compound, symmetry, case, method, remark, result
LaCu2Ga2, #129, -, DFT (PBEsol), -, lowest zone-center optical phonon frequency (negative if imaginary) 40.14 cm⁻¹
PuGe3, #221, -, DFT-LDA, not the ground state; doubtful, electronic density of states near the Fermi level (within about 0.2 eV) 1.632 states/eV per atom
WCr2PtN, P4/mmm, -, MACE-MPA-0 (machine-learned potential), -, mean atomic volume 12.3 Å^3/atom
MgMoSe4, P2/c, -, PET-MAD-S 1.6 (machine-learned potential), -, mean atomic volume 23.3 Å^3/atom
Sr2SnO4, P42/ncm, -, BEEF-vdW, -, mean atomic volume 15.6 Å^3/atom
LuNi4Ga2Al, R-3m, -, PBEsol+DMFT, -, calculated VBM–CBM gap 0.00 eV
KBa2BiO5, #71, -, DFT (PBEsol), -, bulk modulus 75 GPa
NbSn4S6Se4, #156, +3.6% shear strain between [11-20] and [1-100], DFT-LDA, -, electronic density of states near the Fermi level (within about 0.4 eV) 0.199 states/eV per atom
Sc2FeZn4Ge2, #139, -, DFT (PBEsol), without LO-TO splitting, highest Γ-point phonon frequency 275 cm⁻¹
alpha-AgGaO2, R-3m, -, TASK, doubtful, harmonic mean of the directional hole effective masses 0.739 m_0
InGaP2, P3m1, -0.75% biaxial strain in the (0001) plane, vdW-DF-cx, -, harmonic mean of the directional hole effective masses 0.194 m_0
C17H10N5O8Se4, #2, -, r2SCAN+D3(BJ), -, formation energy from the elements -0.10 eV/atom